{"compound": "clean W(110)", "system": "inhibitor layer of (dimethylamino)trimethylsilane (bound by SiMe3(NMe2) → SiC5H14N* + ½ H2), cell footprint 1.48 nm²", "method": "RPBE//r2SCAN+rVV10", "remark": "r2SCAN+rVV10 missed its lab check on layers' densities and losses", "saturation coverage, until sites run out or further molecules gain over 1.2 eV less than the first [molecules per nm²]": 2.0}
{"compound": "In_Ni defect 0.3 Å beneath the Ni/Si-terminated (111) surface of NiSi", "system": "axis convention b < a < c, In relaxes away from the substitutional site", "method": "r2SCAN+rVV10 on rescaled rev-vdW-DF2 geometries", "remark": "the same calculation in rev-vdW-DF2 missed its lab check on pure metals; metastable, as the impurity lies lower away from the site; reference state: metastable, as a structure with a displaced host atom lies over 1 eV lower", "E_seg (vs. equivalent site 4.0 Å deep, negative when this site is preferred) [eV]": -2.79}